{"compound": "cubic cadmium pyrotantalate (Cd₂Ta₂O₇)", "space_group": "No. 227", "system": "conduction electrons", "method": "HSE06 + SOC", "Seebeck coefficient α for a doping density of 1e+18/cm³ at 900 K [uV/K]": -504, "Seebeck coefficient α for a doping density of 1e+19/cm³ at 900 K [uV/K]": -308, "Seebeck coefficient α for a doping density of 1e+20/cm³ at 900 K [uV/K]": -133}
{"compound": "Li4Ta3NbO12", "space_group": "R3", "system": "holes", "method": "r2SCAN + SOC", "Seebeck coefficient α for a doping density of 1e+18/cm³ at 900 K [uV/K]": 895, "Seebeck coefficient α for a doping density of 1e+19/cm³ at 900 K [uV/K]": 696, "Seebeck coefficient α for a doping density of 1e+20/cm³ at 900 K [uV/K]": 498, "Seebeck coefficient α for a doping density of 1e+21/cm³ at 900 K [uV/K]": 302}
{"compound": "monoclinic protactinium oxytribromide (PaOBr₃)", "space_group": "No. 12", "system": "holes", "method": "HSE06 + SOC", "Seebeck coefficient α for a doping density of 1e+18/cm³ at 900 K [uV/K]": 756, "Seebeck coefficient α for a doping density of 1e+19/cm³ at 900 K [uV/K]": 558, "Seebeck coefficient α for a doping density of 1e+20/cm³ at 900 K [uV/K]": 360, "Seebeck coefficient α for a doping density of 1e+21/cm³ at 900 K [uV/K]": 171}
{"compound": "Bi2Pt2O7", "space_group": "Fd-3m", "system": "electrons", "method": "r2SCAN + SOC", "remark": "The undoped crystal's own electrons and holes change the coefficient by 10 μV/K or more up to 10¹⁸ per cm³ at 600 K and up to 10²⁰ at 900 K, and the second set's often at heavier doping and lower temperature too. Those values, of which some even have their sign reversed, hang on the gap, and on giving electrons and holes the same relaxation time. r2SCAN usually makes a gap too narrow. HSE06 gives these bands a gap of 1.83 eV", "Seebeck coefficient α for a doping density of 1e+18/cm³ at 900 K [uV/K]": 188, "Seebeck coefficient α for a doping density of 1e+19/cm³ at 900 K [uV/K]": -165, "Seebeck coefficient α for a doping density of 1e+20/cm³ at 900 K [uV/K]": -436, "Seebeck coefficient α for a doping density of 1e+21/cm³ at 900 K [uV/K]": -249}
{"compound": "tetragonal In₂TeS₂", "space_group": "No. 109", "system": "holes", "method": "r2SCAN + SOC", "Seebeck coefficient α for a doping density of 1e+18/cm³ at 900 K [uV/K]": 787, "Seebeck coefficient α for a doping density of 1e+19/cm³ at 900 K [uV/K]": 588, "Seebeck coefficient α for a doping density of 1e+20/cm³ at 900 K [uV/K]": 390, "Seebeck coefficient α for a doping density of 1e+21/cm³ at 900 K [uV/K]": 195}
{"compound": "orthorhombic NaPd₃Si₂", "space_group": "No. 44", "system": "holes", "method": "r2SCAN + SOC", "remark": "The undoped crystal's own electrons and holes change the coefficient by 10 μV/K or more up to 10²¹ per cm³ at 300 K, up to 10²¹ at 600 K and up to 10²¹ at 900 K, and the second set's often at heavier doping and lower temperature too. Those values, of which some even have their sign reversed, hang on the overlap, and on giving electrons and holes the same relaxation time. HSE06 gives these bands no gap", "Seebeck coefficient α for a doping density of 1e+18/cm³ at 900 K [uV/K]": -18, "Seebeck coefficient α for a doping density of 1e+19/cm³ at 900 K [uV/K]": -18, "Seebeck coefficient α for a doping density of 1e+20/cm³ at 900 K [uV/K]": -19, "Seebeck coefficient α for a doping density of 1e+21/cm³ at 900 K [uV/K]": -20}
{"compound": "α-arsenic telluride", "space_group": "No. 12", "system": "holes", "method": "HSE06 + SOC", "Seebeck coefficient α for a doping density of 1e+18/cm³ at 900 K [uV/K]": -81, "Seebeck coefficient α for a doping density of 1e+19/cm³ at 900 K [uV/K]": 340, "Seebeck coefficient α for a doping density of 1e+20/cm³ at 900 K [uV/K]": 264, "Seebeck coefficient α for a doping density of 1e+21/cm³ at 900 K [uV/K]": 118}
{"compound": "L12 LuAl₃", "space_group": "No. 221", "system": "holes", "method": "r2SCAN + SOC", "remark": "The undoped crystal's own electrons and holes change the coefficient by 10 μV/K or more up to 10²¹ per cm³ at 300 K, up to 10²¹ at 600 K and up to 10²¹ at 900 K, and the second set's often at heavier doping and lower temperature too. Those values, of which some even have their sign reversed, hang on the overlap, and on giving electrons and holes the same relaxation time. r2SCAN can close a real gap. HSE06 gives these bands no gap", "Seebeck coefficient α for a doping density of 1e+18/cm³ at 900 K [uV/K]": 0, "Seebeck coefficient α for a doping density of 1e+19/cm³ at 900 K [uV/K]": 0, "Seebeck coefficient α for a doping density of 1e+20/cm³ at 900 K [uV/K]": 0, "Seebeck coefficient α for a doping density of 1e+21/cm³ at 900 K [uV/K]": -1}